First-principles data

Calculations on GeSc2Te3S (Imm2) with MACE-MPA-0 (machine-learned potential) (remark: doubtful: the cell and its end members may not have kept one structure) yield a mixing energy relative to GeSc2Te4 and GeSc2S4 in the I-4m2 structure of 38.34 meV atom⁻¹.